First-principles data

PBE gives TlAlH4 (I4/mcm, no. 140) (ε_biax = +1.5% in the (001) plane) a volume per atom of 12.4 Å³/atom.